PET-OMat-S (machine-learned potential) predicts that the Cd_Al defect in MgTi₂Ir₂Co₂Al (P4̄m2) (1 in 4) has a substitution energy E_sub of 2.34 eV.